A (100)-oriented surface of IrRu3 (space group Imm2) (5.4 Å film) was studied in DFT-r2SCAN, where its avg. NN distance rNN equals 2.522 Å, its z_max − z_min of the slab's atomic positions equals 3.849 Å and its shortest nearest-neighbor distance equals 2.498 Å.
Within DFT-r2SCAN, the (100) surface of MgLa2Y (space group C2/m) (7.8 Å film) is found to have an avg. NN distance rNN of 3.340 Å, a z_max − z_min of the slab's atomic positions of 5.434 Å and a shortest nearest-neighbor distance of 3.213 Å.
Within DFT-r2SCAN, the (11-20) surface of SrNiAl2 (space group R-3m) (6.3 Å film) is found to have an avg. NN distance rNN of 2.618 Å, a z_max − z_min of the slab's atomic positions of 4.719 Å and a shortest nearest-neighbor distance of 2.333 Å.
Within DFT-PBEsol, a (110)-oriented surface of Ga4PdLa (space group Cmcm) (4.2 Å film) is found to have an avg. NN distance rNN of 2.578 Å, a z_max − z_min of the slab's atomic positions of 2.620 Å and a shortest nearest-neighbor distance of 2.484 Å.
Within DFT-r2SCAN, a (010)-oriented surface of Hg3SSe2 (space group Cc) (19.3 Å film) is found to have an avg. NN distance rNN of 2.571 Å, a z_max − z_min of the slab's atomic positions of 17.70 Å and a shortest nearest-neighbor distance of 2.492 Å.
A (110)-oriented surface of RuK2Br6 (space group C2/m) (11.7 Å film) was studied in DFT-HSE06, where its avg. NN distance rNN equals 2.679 Å, its z_max − z_min of the slab's atomic positions equals 9.098 Å and its shortest nearest-neighbor distance equals 2.444 Å.
Within DFT-HSE06, a (100)-oriented surface of ZnHgCdS3 (space group P2_1) (18.1 Å film) is found to have an avg. NN distance rNN of 2.404 Å, a z_max − z_min of the slab's atomic positions of 16.27 Å and a shortest nearest-neighbor distance of 2.327 Å.
Within DFT-PBEsol, a (010) slab of SnAgAu4 (about 13 Å thick (on the ordered crystal's own axes), with Co for the outermost Au) is found to have an avg. NN distance rNN of 2.628 Å, a thickness t measured between outermost atomic centres of 10.83 Å and a distance from a substituent to the closest unsubstituted atom of the slab of 2.470 Å.
Within DFT-PBEsol, a (100) slab of Ag6Pt5 (about 9 Å thick ({211} on the underlying cubic axes), with Ni for the outermost Pt) is found to have an avg. NN distance rNN of 2.627 Å, a thickness t measured between outermost atomic centres of 7.469 Å and a distance from a substituent to the closest unsubstituted atom of the slab of 2.583 Å.
Within DFT-r2SCAN, a (100)-oriented surface of GaIr2Ti8 (space group C2/m) (11.3 Å film) is found to have an avg. NN distance rNN of 2.580 Å, a z_max − z_min of the slab's atomic positions of 10.14 Å and a shortest nearest-neighbor distance of 2.410 Å.
Within DFT-r2SCAN, the (11-20) surface of Co2Pd3Ni (space group P3m1) (7.9 Å film) is found to have an avg. NN distance rNN of 2.459 Å, a z_max − z_min of the slab's atomic positions of 6.889 Å and a shortest nearest-neighbor distance of 2.314 Å.
Within DFT-r2SCAN, a (001)-oriented surface of Cu2Au3 (space group C2/m) (4.5 Å film) is found to have an avg. NN distance rNN of 2.615 Å, a z_max − z_min of the slab's atomic positions of 3.184 Å and a shortest nearest-neighbor distance of 2.583 Å.
A (100)-oriented surface of SnRh2Y (space group I4/mmm) (11.1 Å film) was studied in DFT-r2SCAN, where its avg. NN distance rNN equals 2.771 Å, its z_max − z_min of the slab's atomic positions equals 9.379 Å and its shortest nearest-neighbor distance equals 2.657 Å.
A (010)-oriented surface of Cu5Ag (space group Cmmm) (10.9 Å film) was studied in DFT-r2SCAN, where its avg. NN distance rNN equals 2.568 Å, its z_max − z_min of the slab's atomic positions equals 9.196 Å and its shortest nearest-neighbor distance equals 2.514 Å.
Within DFT-r2SCAN, a (10-10)-oriented surface of Pd2YSi (space group P6_3/mmc) (14.7 Å film) is found to have an avg. NN distance rNN of 2.604 Å, a z_max − z_min of the slab's atomic positions of 13.35 Å and a shortest nearest-neighbor distance of 2.467 Å.
A (101)-oriented surface of Ag5Sc4Mg (space group P4/mmm) (9.8 Å film) was studied in DFT-r2SCAN, where its avg. NN distance rNN equals 2.873 Å, its z_max − z_min of the slab's atomic positions equals 9.157 Å and its shortest nearest-neighbor distance equals 2.820 Å.
Within DFT-r2SCAN, a (010)-oriented surface of Ba6NO3F2 (space group C2/m) (11.7 Å film) is found to have an avg. NN distance rNN of 2.605 Å, a z_max − z_min of the slab's atomic positions of 9.828 Å and a shortest nearest-neighbor distance of 2.461 Å.
Within DFT-r2SCAN, a (110)-oriented surface of InCuTiMg (space group P4mm) (10.7 Å film) is found to have an avg. NN distance rNN of 2.673 Å, a z_max − z_min of the slab's atomic positions of 9.022 Å and a shortest nearest-neighbor distance of 2.500 Å.
Within DFT-HSE06, the (100) surface of MgHg2Zn2Te5 (space group Imm2) (4.4 Å film) is found to have an avg. NN distance rNN of 2.665 Å, a z_max − z_min of the slab's atomic positions of 3.266 Å and a shortest nearest-neighbor distance of 2.579 Å.
Within DFT-r2SCAN, a (100)-oriented surface of InCu2Lu2 (space group P4/mbm) (10.9 Å film) is found to have an avg. NN distance rNN of 2.669 Å, a z_max − z_min of the slab's atomic positions of 9.463 Å and a shortest nearest-neighbor distance of 2.460 Å.
A (110)-oriented surface of Cu7Ag2 (space group I4/mmm) (7.7 Å film) was studied in DFT-r2SCAN, where its avg. NN distance rNN equals 2.470 Å, its z_max − z_min of the slab's atomic positions equals 6.202 Å and its shortest nearest-neighbor distance equals 2.396 Å.
A (001)-oriented surface of Cu4YP2 (space group P4_2/mnm) (9.4 Å film) was studied in DFT-r2SCAN, where its avg. NN distance rNN equals 2.375 Å, its z_max − z_min of the slab's atomic positions equals 7.767 Å and its shortest nearest-neighbor distance equals 2.281 Å.
Within DFT-r2SCAN, the (100) surface of CaPtAl (space group P4/nmm) (6.3 Å film) is found to have an avg. NN distance rNN of 2.672 Å, a z_max − z_min of the slab's atomic positions of 4.051 Å and a shortest nearest-neighbor distance of 2.429 Å.
Within DFT-HSE06, a (100)-oriented surface of ZnLiNaO2 (space group C2/m) (10.5 Å film) is found to have an avg. NN distance rNN of 1.979 Å, a z_max − z_min of the slab's atomic positions of 9.008 Å and a shortest nearest-neighbor distance of 1.895 Å.
A (100)-oriented surface of Sn4Au4Cu3In (space group C2/m) (13.2 Å film) was studied in DFT-r2SCAN, where its avg. NN distance rNN equals 2.701 Å, its z_max − z_min of the slab's atomic positions equals 11.56 Å and its shortest nearest-neighbor distance equals 2.549 Å.
A (11-20)-oriented surface of MoVTaC2 (space group R3m) (9.1 Å film) was studied in DFT-r2SCAN, where its avg. NN distance rNN equals 2.039 Å, its z_max − z_min of the slab's atomic positions equals 7.720 Å and its shortest nearest-neighbor distance equals 1.946 Å.
A (100)-oriented surface of Mo5NbTa2 (space group I4/mmm) (6.7 Å film) was studied in DFT-r2SCAN, where its avg. NN distance rNN equals 2.714 Å, its z_max − z_min of the slab's atomic positions equals 4.472 Å and its shortest nearest-neighbor distance equals 2.661 Å.
A (110)-oriented surface of InPtMg (space group F-43m) (8.9 Å film) was studied in DFT-r2SCAN, where its avg. NN distance rNN equals 2.669 Å, its z_max − z_min of the slab's atomic positions equals 6.763 Å and its shortest nearest-neighbor distance equals 2.651 Å.
Within DFT-r2SCAN, a (100)-oriented surface of ZrYAs (space group P4/nmm) (10.2 Å film) is found to have an avg. NN distance rNN of 2.909 Å, a z_max − z_min of the slab's atomic positions of 8.459 Å and a shortest nearest-neighbor distance of 2.844 Å.
A (11-20)-oriented surface of PdIr2Fe (space group R3m) (5.4 Å film) was studied in DFT-PBEsol, where its avg. NN distance rNN equals 2.508 Å, its z_max − z_min of the slab's atomic positions equals 4.206 Å and its shortest nearest-neighbor distance equals 2.410 Å.
A (001)-oriented surface of Pd4Te (space group P-42_1c) (8.6 Å film) was studied in DFT-r2SCAN, where its avg. NN distance rNN equals 2.621 Å, its z_max − z_min of the slab's atomic positions equals 6.876 Å and its shortest nearest-neighbor distance equals 2.595 Å.
A (100)-oriented surface of Cu2USi2 (space group I4/mmm) (7.8 Å film) was studied in DFT-PBEsol, where its avg. NN distance rNN equals 2.451 Å, its z_max − z_min of the slab's atomic positions equals 5.952 Å and its shortest nearest-neighbor distance equals 2.317 Å.